Simulation summary

Within BEEF-vdW, Al3GaS4I4 in Cm, No. 8 is found to have a hole mass (harmonic mean over directions) of 0.878 m_e and an energy of mixing from GaSI and AlSI in the Pmn21 structure of 0.729 meV/atom.